Computed values

Crystal & Symmetry & Case & Functional & Remark & Result \\
\hline
TiV3 & P4/nmm, No. 129 & (001) facet & RPBE & on (001), next to Ti and V & final-state energy EFS for CO2 dissociation (adjacent fragments, RPBE) -5.14 eV \\
TaNiGe & Pnma, No. 62 & neutral tantalum monovacancy, Ta-rich chemical potentials & r2SCAN meta-GGA & - & defect formation enthalpy ΔHf 1.93 eV \\
PtAg2 & P-3m1 & - & r2SCAN meta-GGA & - & E_f -0.06 eV per atom \\
HfV2Ga4 & I4/mmm, No. 139 & - & r2SCAN meta-GGA & - & net magnetization 0.00 Bohr magnetons per atom \\
KLaCr2O8 & P2_1/c, No. 14 & - & r2SCANh & - & E_f -2.34 eV per atom \\
TaPd6Zn & P4/mmm, No. 123 & (111) facet & r2SCAN meta-GGA & - & workfunction 4.65 eV \\
NaCa8SmTi10Si10O50 & P1 & - & r2SCAN meta-GGA & 4f moments left out & net magnetization 0.00 Bohr magnetons per atom \\
SrCa(O2)2 & C2, No. 5 & start: r²SCAN & G0W0@r2SCAN & - & minimum over k of Ec(k) − Ev(k) in r2SCAN-based G0W0 6.82 eV; energy of the minimum direct gap above Eg in r²SCAN-based G₀W₀ 0.53 eV \\